With r2SCAN+rVV10, we obtain for an Zn cluster (n = 3) deposited on α-cristobalite SiO2(101) with 4.9 Q³ (single) silanols per nm² (most stable isomer lying flat on the surface) a min. d(Zn–Zn), intracluster of 2.67 angstrom, a d_min(H_surf) of 2.80 angstrom, a cluster net charge from Bader analysis of 0.13 e, a net spin magnetization of the cluster by Hirshfeld partitioning of 0.0 μB and an adhesion energy relative to the free cluster frozen in its supported geometry (positive = bound) of 0.49 eV.
Calculations on Zn6 cluster adsorbed on clean RuAl(110) (most favorable stacked or standing-up configuration) with DFT (PBEsol) yield a min. d(Zn–Zn), intracluster of 2.49 angstrom, a d_min(Ru_surf) of 2.42 angstrom, a cluster net charge from Bader analysis of 0.27 e, a net spin magnetization of the cluster by Hirshfeld partitioning of 0.0 μB and an adhesion energy relative to the free cluster frozen in its supported geometry (positive = bound) of 8.70 eV.
With r2SCAN+rVV10, we obtain for a 4-atom Zn cluster on monolayer MoSe2 (lowest flat-lying form) a min. d(Zn–Zn), intracluster of 2.59 angstrom, a d_min(Se_surf) of 2.96 angstrom, a cluster net charge from Bader analysis of 0.40 e, a net spin magnetization of the cluster by Hirshfeld partitioning of 0.0 μB and an adhesion energy relative to the free cluster frozen in its supported geometry (positive = bound) of 1.28 eV.
Calculations on 4-atom Zn cluster on clean Si(100), p(2×2) asymmetric-dimer reconstruction (most favorable stacked or standing-up configuration) with r2SCAN+rVV10 yield a min. d(Zn–Zn), intracluster of 2.39 angstrom, a d_min(Si_surf) of 2.42 angstrom, a cluster net charge from Bader analysis of 0.60 e, a net spin magnetization of the cluster by Hirshfeld partitioning of 0.0 μB and an adhesion energy relative to the free cluster frozen in its supported geometry (positive = bound) of 5.76 eV.
Calculations on Zn5 cluster adsorbed on clean TiN(100) (most stable isomer lying flat on the surface) with r2SCAN+rVV10 yield a min. d(Zn–Zn), intracluster of 2.39 angstrom, a d_min(N_surf) of 2.13 angstrom, a cluster net charge from Bader analysis of -0.29 e, a net spin magnetization of the cluster by Hirshfeld partitioning of 0.0 μB and an adhesion energy relative to the free cluster frozen in its supported geometry (positive = bound) of 3.85 eV.
Calculations on Zn2 cluster adsorbed on clean TiC(100) (most favorable stacked or standing-up configuration) with r2SCAN+rVV10 yield a min. d(Zn–Zn), intracluster of 2.46 angstrom, a d_min(C_surf) of 1.95 angstrom, a cluster net charge from Bader analysis of 0.37 e, a net spin magnetization of the cluster by Hirshfeld partitioning of 0.8 μB and an adhesion energy relative to the free cluster frozen in its supported geometry (positive = bound) of 1.29 eV.